Pd2B in Pnnm, (010) surface, 12.7 Å film; r2SCAN; surface energy per unit area: 1.71 J/m^2
ordered Ba0.5Ca0.5N2 in C2, O(N) (site 2 of 2), 1 in 16; PBEsol; mean density of states in a window of roughly ±0.4 eV centred on EF: 0.472 states/eV per atom
SrCa2Mg2Ga2 in R-3m, (11-20) surface, 7.3 Å film; r²SCAN+SOC; WF: 3.23 eV
Y4SiSeS2 in P2/m, Lu(Y) (next to 3 S, 1 Se and 2 Si), 1 in 16; PBEsol; mean density of states in a window of roughly ±0.4 eV centred on EF: 0.323 states/eV per atom
VMoC in Pca2_1, P(C), 1 in 8; PBEsol; mean density of states in a window of roughly ±0.4 eV centred on EF: 0.614 states/eV per atom
Sr2Pd3ZnSi4 in C222, Ga(Si) (site 3 of 3), 1 in 12; PBEsol; substitution energy E_sub: 0.13 eV
IrRhNi2 in I-4m2, (100) surface, 7.2 Å film; HSE06 (remark: doubtful: it includes the strain energy of another functional's geometry); surface energy per unit area: 2.69 J/m^2
ZrIrRhIn in I-4m2, Ni(Ir), 1 in 8; HSE12s; mean density of states in a window of roughly ±0.4 eV centred on EF: 0.273 states/eV per atom
Hf4Co7Ge6 in Im-3m, Ir(Co) (6-fold site), 1 in 14; r²SCAN+rVV10; substitution energy E_sub: -1.07 eV
rutile MgF2 in P42/mnm, (001) surface, 13.8 Å film; r2SCAN; ionisation energy: 8.24 eV
La2Pt3InGa4 in P-4m2, neutral Pt interstitial, 30-atom cell, from the pure elements; r²SCAN+SOC (remark: doubtful: it includes the strain energy of another functional's geometry); E_f: 0.65 eV
La6Sn3O2 in I4/mmm; r²SCAN+D3(BJ); cell volume per atom: 28.8 Å³ per atom
Co8PdS8 in I4/mmm, Sn(Co), 1 in 16; BEEF-vdW (remark: doubtful: it includes the strain energy of another functional's geometry); substitution energy E_sub: 2.83 eV
Sr2SnO4 in P42/ncm, Pb substituting for Sr, 1 in 8; LDA (remark: doubtful: it includes the strain energy of another functional's geometry); substitution energy E_sub: 4.15 eV
SrAuZn2Sn in I4mm, (100) surface, 8.9 Å film; r²SCAN+SOC; WF: 3.31 eV
Pt2AuZn in P4/mmm; SG4; mean density of states in a window of roughly ±0.4 eV centred on EF: 0.443 states/eV per atom
Cu3AgMo2Te8 in F222; r²SCAN+rVV10; Ag–neighbour distance averaged over the 6 closest atoms: 2.819 Å
NaCl-type PuP, S(P), 1 in 16; HSE06; M_tot per cell: 79.68 Bohr magnetons; highest spin magnetic moment among all atomic sites: 4.936 Bohr magnetons
CsMgTlCl6 in P312, Se(Cl), 1 in 18; HISS; calculated widest band gap in the vicinity of the Fermi level: 2.738 eV; calculated energy gap between occupied and unoccupied states: 2.540 eV; M_tot per cell: 1 Bohr magnetons; highest spin magnetic moment among all atomic sites: 0.674 Bohr magnetons
CaRuAsF in P4/nmm; vdW-DF3-opt1; mean density of states in a window of roughly ±0.2 eV centred on EF: 0.241 states/eV per atom
ScNbSi in I4/mmm; HSE06; mean density of states in a window of roughly ±0.4 eV centred on EF: 0.710 states/eV per atom
ordered CdS0.5Te0.5 in Pmn2_1, (100) surface, 10.9 Å film; PET-OMAD-S+D3(BJ) (machine-learned potential); surface energy per unit area: 0.52 J/m^2
HfPdAgAl in F-43m; PBEsol; formation energy per atom: -0.50 eV/atom
CdPbO3 in R-3, (0001) surface, 10.0 Å film; LAK (remark: doubtful: it includes the strain energy of another functional's geometry); surface energy per unit area: 0.83 J/m^2
YScFe2CGe2 in Cm, (010) surface, 5.8 Å film; HSE06; net magnetization: 0.59 μ_B/atom
AgAl, slab cut parallel to the (100) plane, about 9 Å thick ({110} on the underlying cubic axes); vdW-DF2; mean density of states in a window of roughly ±0.2 eV centred on EF: 0.426 states/eV per atom
Rb2TeBr4I2 in I4/m; LAK; electron effective mass: 0.50 m_0
Hg6TeSSe4 in Cm; r²SCAN0; calculated energy gap: 0.51 eV
HfTa5W6 in Immm; r²SCAN+SOC (remark: doubtful: it includes the strain energy of another functional's geometry); formation energy per atom: -0.03 eV/atom
La3FeAl3Si2 in P-62m, (10-10) surface, 18.3 Å film; r²SCAN+rVV10; WF: 2.92 eV
Cd2OSe in Cmc21, (100) surface, 7.5 Å film; HSE06; calculated direct gap Eg,dir: 2.213 eV
Hf5ZrAl2C2 in Amm2; PBEsol; formation energy per atom: -0.63 eV/atom